{"formula": "ordered Ga0.25Al0.75P0.25Sb0.25As0.5", "sg": "Pm", "xc": "PET-OMAD-S (machine-learned potential)", "volume per atom [Å³ per atom]": 23.6}
{"formula": "SnGe2", "sg": "P3m1", "case": "neutral Ge vacancy (next to 1 Ge and 3 Sn), 24-atom cell, Ge-rich", "xc": "PET-MAD-S 1.6 (machine-learned potential)", "formation energy [eV]": 1.81}
{"formula": "ordered ZnSe0.5Te0.5(11-20) surface", "sg": "R3m", "case": "8.4 Å thick", "xc": "PBE", "valence band maximum below the vacuum level [eV]": 5.45}
{"formula": "ordered Ta0.25Nb0.75C", "sg": "Pm-3m", "xc": "PBEsol", "formation enthalpy [eV/atom]": -0.65}
{"formula": "FeCoNi", "sg": "P3m1", "case": "neutral Fe-site vacancy (V_Fe), in-plane strain: +1.5% biaxial, plane: (0001), cell size: 27 atoms, μ_i = μ_i(pure element)", "xc": "PET-OMat-S (machine-learned potential)", "formation energy [eV]": 1.58}
{"formula": "Mg3Sc", "sg": "Pm-3m", "xc": "PBE", "density of states within about 0.4 eV of the Fermi energy [states/eV per atom]": 0.867}
{"formula": "Ge7C", "sg": "P-43m", "case": "C-site B (B_C), substitution level 1/4", "xc": "SevenNet-l3i5 (machine-learned potential)", "ΔE_sub [eV]": -1.25}
{"formula": "kesterite-type copper zinc tin sulfide", "case": "Sn-site Sb (Sb_Sn), substitution level 1/4", "xc": "PBEsol", "a [angstrom]": 5.393, "unit cell dimension c [angstrom]": 10.77, "average distance from the impurity site to the 4 nearest atoms [angstrom]": 2.542, "change in cell volume per atom [%]": 0.712}